| Crystal | Space group | Case | Functional | Remark | Result |
|---|---|---|---|---|---|
| baddeleyite-type HfO2 | - | pair made of a nitrogen-for-oxygen substitution and a tantalum-for-hafnium substitution, on O bonded to 3 Hf at 2.08 Å on average, magnetization 1 μB per cell at charge +3 and 0 μB per cell at charge +2, not the lowest-energy form at charge +2 | r²SCAN | one charge is never the lowest (negative U); the pair isn't bound at some charges; this method missed its lab check | (3+/2+) CTL above the VBM 1.01 eV; (3+/2+) CTL below the CBM 3.58 eV |
| Ru | No. 194 | C_i-O_i defect pair, 96-site supercell, C–O distance 2.46 Å, 2 shared host neighbors, C coordinated by 6 Ru and O by 4 Ru | r²SCAN | not checked against measurements; may not be converged with the cell's size | binding energy of the complex (positive if association is favoured) -0.257 eV |